Simulation summary

| Formula | Symmetry | Case | Method | Remark | Theoretical HOMO–LUMO gap under 38.5% shear strain (zero if the impurity introduces free carriers) [eV] |
|---|---|---|---|---|---|
| Si | #227 | ordered alloy with Ge substituting for 1 of 2 Si atoms, SiGe (F-43m), uncharged cell, pure shear stress on (111) along [11-2], other stresses zero | DFT-r2SCAN | on a k-mesh that may miss the band edges | 0.00 |